At the r²SCAN level, a free-standing 1.17 nm thick (110) film of Nb in Im-3m (5 atomic layers, with 6.4 N atoms/nm² adsorbed in an ordered layer on the top face, 300 K, current along [1-1-1], by projection on atomic spheres) (remark: magnetic here, unlike the bulk, perhaps spuriously; functionals differ widely on its moments) shows a relative contribution of adsorbed nitrogen to the ballistic conductance of 0.8 %, a proportion of the total ballistic conductance G_bal in atomic plane 1, counting from the top of 14.8 %, a proportion of the total ballistic conductance G_bal in atomic plane 2, counting from the top of 17.0 %, a proportion of the total ballistic conductance G_bal in atomic plane 3, counting from the top of 21.1 %, a proportion of the total ballistic conductance G_bal in atomic plane 4, counting from the top of 20.8 % and a proportion of the total ballistic conductance G_bal in atomic plane 5, counting from the top of 25.5 %.
At the r²SCAN on HSE06 geometries level, Mg on Al's site next to Mg on Al's site in theta-Al2O3 in C2/m (charge +1, spin 3/2, on the Al site with 4 O at a mean 1.77 Å and the Al site with 6 O at a mean 1.93 Å, about C1 symmetry, nucleus: O with 1 Al at 1.88 Å and 2 Mg at 1.91 to 2.06 Å, with the most spin) shows a ¹⁷O quadrupolar coupling constant C_Q of -13.5 MHz and a Voronoi spin population of the atom of 0.762 electrons.
According to r²SCAN+rVV10, a surface Hf atom (bonded to 6 O, and to F of the adsorbate; 1.1 Å below the adsorbate-free surface's top heavy atom) beside reacted BF3 (split into BF2 (on Hf and O) and F (on Hf)) on bare monoclinic HfO2(001) (coverage 0.95 per nm²) (remark: the surface is metastable, as it has a lower form; other products may be lower) has a shortest Hf–O bond of 2.03 Å, a distance from Hf to its farthest bonded O neighbor of 2.52 Å and a length of the Hf-F bond to the adsorbed species of 2.19 Å.
According to transition-state theory on r²SCAN+rVV10, the reaction TiCl4 → TiCl3* + Cl* (dissociative adsorption) on uncovered GaAs(110) surface (1.35 nm² simulation cell) (remark: this method missed its lab check on barriers) has a log10(k/s⁻¹) from the adsorbed state at 100 °C of 10.4, a log10(k/s⁻¹) from the adsorbed state at 200 °C of 10.9, a log10(k/s⁻¹) from the adsorbed state at 300 °C of 11.2 and a log10(k/s⁻¹) from the adsorbed state at 400 °C of 11.4.